RPBE ΔSCF on r2SCAN+rVV10 geometries gives a surface Ru atom (bonded to H and 12 Ru; 2.1 Å below the adsorbate-free surface's top heavy atom; one of 3 alike) beside intact adsorbed SiH2(NEt2)2 on Ru(0001), with a full layer of H in fcc hollows (coverage 0.63 per nm²) (remark: its lab check passed, but had no case like this; at best metastable, as a reacted form is lower) an E_B(Ru 3d5/2) (E_F = 0, calibrated to one experimental line) of 280.04 eV and a Ru 3d5/2 binding energy shift relative to the substrate peak of 0.04 eV.